Pt4CoMn3 in C2/m was studied in GGA-PBEsol (remark: not the ground state), where its ⟨d⟩ from the Mn site to its 12 NNs equals 2.702 Å. Within GGA-PBEsol, Mn4Pd4Fe in C2/m (remark: not the ground state) is found to have a ⟨d⟩ from the Mn site to its 12 NNs of 2.717 Å. Within GGA-PBEsol, CoMnNi4 in Pm is found to have a ⟨d⟩ from the Mn site to its 12 NNs of 2.473 Å.